Q: What does RPBE on rescaled rev-vdW-DF2 geometries give for Mo(100) covered with a layer of atomic N (N coverage of 5.0 atoms/nm²) (remark: the same calculation in rev-vdW-DF2 missed its lab check on pure metals)?
A: The mean adsorption energy per N atom, N taken from gaseous NH3 minus 3/2 H2, negative if exothermic is -1.20 eV.